Simulation summary

| compound | system | theory | remark | result |
|---|---|---|---|---|
| α-cristobalite SiO₂(101) with 4.9 Q³ silanols/nm² | O atom (in H3O3Si; bonded to H and O; accepting an H bond from O, donating an H bond to O) of the adsorbed product of the step O-SiH3* + O3 → O-SiH2(OOOH)* (earlier: SiH3(NiPr2) binds at O-H and loses NiPr2 as HNiPr2), θ = 0.61 nm⁻² | HSE06 ΔSCF on r²SCAN+rVV10 geometries | its lab check passed, but had no case like this; the product may have lower forms; less sure, as electrons probably drifted into a level that the hole pulls down | binding energy E_b of the oxygen 1s level with respect to the vacuum level of the surface without adsorbates (calibrated to one measured line) 539.76 eV; O 1s core-level shift with respect to the substrate line 1.80 eV |
| gaseous BCl2 | name: boron dichloride | ωB97M-V//ωB97X-D3(BJ) | - | B 2p character of the orbital vacated on vertical ionization 32 %; B 2s character of the orbital vacated on vertical ionization 29 %; Cl 3p character of the orbital vacated on vertical ionization 29 %; fraction of the vertically ionized orbital outside the occupied free-atom shells 10 %; √⟨r²⟩ of the orbital emptied upon vertical ionization 1.6 Å |
| the Σ39 (752)[-111] symmetric tilt grain boundary in bcc Ta | - | PBEsol with spin–orbit coupling + Landauer transport | the same calculation in r2SCAN missed its lab check | area-normalized resistance 0.710 fΩ m²; mean electron reflectance 55.5 %; area-normalized Landauer conductance 0.7824 ×10¹⁵ S/m² |
| the reaction SiHI* → SiI* + H* on Si-terminated Mo3Si(110) | - | optB88-vdW//rev-vdW-DF2 | not checked against measurements | Δ_rE for separately adsorbed species 0.33 eV |
| (111) intrinsic stacking fault in a random fcc Cu₀.₈₃₃Al₀.₁₆₇ alloy | local composition same as the bulk alloy (unsegregated) | RPBE on r²SCAN geometries | the same calculation in r2SCAN missed its lab check | stacking-fault energy γ_SF -6.5 mJ/m² |
| gas-phase reaction Si(CH3)2(N(CH3)2)2 + Si(OCH3)(OSiH3)3 → Si(CH3)2(N(CH3)2)(OSi(OSiH3)3) + N(CH3)3 | second reactant: a molecular model of a methoxy group; surface modeled: silica | r²SCAN-D4//ωB97X-D3(BJ) | not checked against measurements | enthalpy of reaction at 298 K -122.4 kJ/mol |
| rutile SnO₂ | Si_Sn, with 1 × 10²⁰ cm⁻³ of charge-neutral defects | r²SCAN + T-matrix and Boltzmann transport | this method missed its lab check | phonon thermal conductivity normal to the c-axis at 300 K 33.8 W m-1 K-1; phonon thermal conductivity parallel to the c-axis at T = 300 K 47.3 W m-1 K-1 |
| diamond cubic Si | C_Si–Clᵢ, charge -1, Cs but nearly C3v symmetry, local vibrational mode: the 3rd highest of 3, mainly a stretch of Si-Cl | r²SCAN | - | harmonic vibrational frequency 559 cm-1; harmonic mode frequency ω (64-site supercell, Brillouin zone sampled at one point) 561 cm-1; harmonic frequency with ¹³C substituted for ¹²C at the defect C atom 558 cm-1; harmonic wavenumber (³⁷Cl in place of ³⁵Cl at the defect's Cl) 551 cm-1; wavenumber ν̃ in the harmonic approximation (Si-30 replacing one Si-28 atom 2.04 Å away from the defect's Cl) 552 cm-1 |
| gas-phase reaction of RhH(CO)₃ with H₂O giving the oxidative-addition product RhH₂(OH)(CO)₃ | - | CCSD(T)//ωB97X-D3(BJ) | the same calculation in ωB97M-V missed its lab check on activation energies; its basis overbinds saddles with such heavy atoms, so the barrier is probably too low | activation enthalpy ΔH‡ at 298 K for the singlet pathway from isolated reactants 152.1 kJ/mol |
| bare Ru(0001) slab | Cl atom (bonded to Al) of intact adsorbed AlCl3, θ = 0.99 nm⁻² | PBEsol ΔSCF on r²SCAN+rVV10 geometries | not checked against measurements; at best metastable, as a reacted form is lower | Cl 2p3/2 XPS chemical shift referenced to Cl bonded to Al in the free AlCl₃ molecule after addition of the adsorbate-free surface's work function -3.07 eV |
| complex of added H and an N dangling bond (two Si nearest neighbors) in the vicinity of the Si₃N₄/Si(001) interface | 0.4 angstroms inside the Si₃N₄ (amorphous) from interface 1 | HSE | one site in one model; the defect moves or rebonds away from this site; a lower structure may be missing; not checked against measurements | ΔE_pass (molecular H₂ reference, E_F at Si midgap, negative if exothermic) -1.05 eV |
| non-crystalline In-Ga oxide of metal composition In:Ga = 1:1 | In atom (neighbours O at 2.04, 2.06, 2.13, 2.18 and 2.27 Å; nearest metal Ga at 3.01 Å; 5.11 Å from the defect) at an O vacancy (charge +1; the missing O was bonded to 2 In and 1 Ga; nearest metals In at 2.0 Å, Ga at 3.1 Å, In at 3.1 Å, Ga at 3.2 Å and Ga at 3.2 Å) | r²SCAN | not checked against measurements; a learned potential made the glass; this method's Ga and In couplings were 30 to 70% too small in two measured radicals; the isotropic part lacks core polarization; this form is never the stable one in HSE06 | isotropic hyperfine interaction with the indium-115 nucleus 137 MHz; A_min(¹¹⁵In) (hyperfine principal value of smallest magnitude) 134 MHz; ¹¹⁵In hyperfine coupling tensor principal component (intermediate in magnitude) 135 MHz; strongest principal hyperfine coupling to the indium-115 nucleus 143 MHz |
| excess Cu atom in non-crystalline Al₂SiO₅ | defect charge 0, energetically preferred site of each cell, arithmetic mean over cells | r²SCAN | this method missed its lab check; a learned potential made the glass | distance between Cu and the closest atom 1.95 Å |
| Σ85 (13 1 0)[001] symmetric tilt grain boundary in bcc W | - | GGA-PBEsol | not checked against measurements | work of separation (W_sep) 7.05 J/m2 |
| Ge(SiH₃)₂F–SiH₃ + H2O (aqueous Ge–Si cleavage, SiGe cluster model) | extra explicit H2O: 3, medium: pure water, mechanism: associative | ωB97M-V/C-PCM//B3LYP-D4 | this method missed its lab check; a structure keeps a stray imaginary mode | G_rel of the intermediate (adduct, 25 °C, separated reactants as reference) 22.0 kJ/mol |
| [Sn(C₂H₆O₇P₂)(OH)₂(H₂O)₂](aq) | octahedral, singlet, ligand bound by 2 phosphoryl O, protonated at alcohol O and phosphoryl O ×2; ligand, in any protonation state: 1-hydroxyethane-1,1-diphosphonate | ωB97M-V/SMD//B3LYP-D4 with no outer waters | - | lowest Wiberg bond order from Sn to the ligand's phosphoryl O 0.44; highest Wiberg bond order from Sn to the ligand's phosphoryl O 0.45; minimum tin–hydroxide Wiberg bond index 0.58; WBI_max(Sn–OH) 0.68; smallest Wiberg bond order among the Sn–OH2 bonds 0.33; largest Sn–water Wiberg bond order 0.36 |
| bare a-InGaZnO₄ surface | Mg atom (in C5H5Mg; bonded to 3 C, and to 3 O of the surface) of reacted MgCp2 (split into C5H5Mg (on O and Zn) and C5H5 (on In)), θ = 0.86 nm⁻² | PBEsol ΔSCF on r²SCAN+rVV10 geometries | its lab check passed, but had no case like this; one small patch, and a learned potential made the glass; its calibration, in a metal, may not carry over; other products may be lower | binding energy E_b of the magnesium 2p3/2 level with respect to the vacuum level of the surface without adsorbates (calibrated to one measured line) 55.82 eV |
| SiF₂ adsorbate on a hydroxylated monoclinic ZrO₂(1̄11) surface with a bridging OH coverage of 4.5 per nm² | intact molecule, surface coverage 0.75 nm^-2 | r²SCAN+rVV10 | a bond of the surface opens | Bader net charge on the adsorbed molecule or its fragments 0.31 e; ΔE_vac on adsorption 0.49 eV |
| the gas-phase dissociative electron attachment e⁻ + OsO → Os⁻ + O | - | CCSD(T)//ωB97X-D3(BJ) | not checked against measurements; some of this molecule's thresholds have a large triples correction; a ground state's spin is unsure; lacks the spin-orbit correction | thermodynamic energy threshold E_thr at 0 K 4.11 eV |
| gas-phase dissociative electron attachment e⁻ + In(CH2tBu)Cl2 → InCl2⁻ + CH2tBu | - | r²SCAN-D4//ωB97X-D3(BJ) | not checked against measurements | thermodynamic energy threshold E_thr at 0 K -0.82 eV |
| gaseous PCl | name: phosphorus monochloride | ωB97X-D3(BJ) | - | ZPE correction 0.035 eV; harmonic vibrational frequency 571 cm-1 |
| CHNH₂* dissociation to CNH₂* + H* on the Al₃Sc(111) surface exposing both Al and Sc | - | harmonic transition-state theory on optB88-vdW//rev-vdW-DF2 | the same calculation in rev-vdW-DF2 missed its lab check on barriers | base-10 logarithm of the forward reaction rate constant in s⁻¹ at 200 °C 1.2; base-10 logarithm of the forward reaction rate constant in s⁻¹ at 300 °C 3.5; base-10 logarithm of the forward reaction rate constant in s⁻¹ at 400 °C 5.0; log10 k_b (s⁻¹ per site, unit coverages) at 300 °C 6.2 |
| O vacancy near the amorphous HfO₂/amorphous InGa₃Zn₂O₈ interface | 0.2 Å into the amorphous HfO2 from interface 1, total charge 0, reaction: the O vacancy + H2 → 2 H on its cations | RPBE | one path at one site in one model; the products have a lower arrangement; not checked against measurements | formation energy of the final state from the neutral site and gas-phase H₂ 1.19 eV |
| SiH₂Cl₂ adsorbed on the clean Rh(111) surface | coverage 1.01 per nm², reacted: split into SiCl2 (on Rh) and 2 × H (on Rh), 2 Si-H bonds opened | rev-vdW-DF2 | the same calculation in r2SCAN+rVV10 missed its lab check | energy of reactive adsorption from the gas phase, negative for exothermic adsorption -3.10 eV |
| Ge(100)-(2×1), with one OH and one H on each dimer, and every OH on the same side of the row | reaction O-H* + Hf(NMe2)4 → O-Hf(NMe2)3* + HNMe2 (first ligand exchange), 1.28 nm² cell | r²SCAN+rVV10 | not checked against measurements | precursor-state adsorption energy before reaction (negative = bound) -1.31 eV; reaction energy from separated reactants to separated products -1.47 eV; reaction energy from separated reactants to adsorbed products, before desorption -2.68 eV; E_des of the gaseous product 1.20 eV |
| cubic diamond (C) | Be_C, -2 charge state, excluding phonon scattering by free carriers | PBEsol (partly with r²SCAN force constants) + T-matrix and Boltzmann transport | the same calculation in r2SCAN missed its lab check on dopants that give free carriers; from a small supercell, whose images affect the defect strongly | number density of defects degrading the 300 K lattice thermal conductivity by 10% 8.9e+18 cm^-3; number density of defects degrading the 300 K lattice thermal conductivity by 50% 1.6e+20 cm^-3 |
| gas-phase dissociation C2H5Cl⁻ (in loosely held pieces) → CH2Cl + CH3⁻ | parent molecule: chloroethane | ωB97M-V//ωB97X-D3(BJ) | not checked against measurements | dissociation energy (T = 0 K) 3.90 eV |
| a-MoO₃ with 4.1 OH/nm² (Mo native oxide model) | reaction Hf(NMe2)4 → Hf(NMe2)3* + NMe2* (Hf(NMe2)4 = tetrakis(dimethylamido)hafnium), 1.46 nm² periodic slab model | r²SCAN+rVV10 | not checked against measurements; one patch of a glass that a learned potential made | final-state energy with products adsorbed, relative to reactants at infinite separation -3.20 eV |
| one tungsten atom on a free-standing graphene sheet with a single carbon vacancy | - | r²SCAN+rVV10 | this method missed its lab check | binding energy at the global-minimum site with respect to the free atom, positive if bound 8.42 eV; energy of the transition state for crossing the sheet, with the free atom as zero -4.20 eV; adsorption energy at the most stable site relative to bulk W, negative if more stable than the bulk -0.06 eV; transition-state energy for passing through the sheet, relative to bulk W 4.15 eV; most favorable site energy, adatom on the perfect sheet as reference -7.83 eV; energy at the top of the pass-through path measured from the adatom state on the pristine monolayer -3.61 eV |
| non-crystalline Ga-Zn oxide of metal composition Ga:Zn = 2:1 | random atom, no defects introduced | r²SCAN ΔSCF | not checked against measurements; a learned potential made the glass | Zn 2p core-level shift (CLS) from the mean Zn 2p BE of the defect-free film, maximum across 4 sites 0.11 eV; Zn 2p binding energy shift scatter (1σ, 4 sites) 0.12 eV |
| atomic hydrogen on the silicon-terminated (001) facet of NiSi in the MnP structure (one adatom per cell) | termination whose next layer down is (Ni) at a depth of 0.59 Å, periodic surface cell of 103 Å² | r²SCAN | the bare face reconstructs in this cell | mean interatomic distance of bonded Si–H pairs linking added atoms and substrate 1.49 Å |
| initially bare Cu(111), after adsorbing 4.6 N per nm² | 0.66 nm² cell | r²SCAN+rVV10 | a rebuilt layer, which a real surface needn't reach | number of cleaved back bonds in the supercell 6 |